Computed values

| Compound | Case | Theory | Bond distance of the new Si-Si bond in the product state [Å] | Cl–Si distance for the bond formed in the reaction, in the product [Å] |
|---|---|---|---|---|
| otherwise H-saturated Si(001)(2×1) | reaction SiHCl3(g) → SiHCl2* + Cl* (dissociative adsorption) at neighbouring atoms of two dimers in one row (bare Si and bare Si), surface supercell of 2.36 nm² | r²SCAN+rVV10 | 2.34 | 2.09 |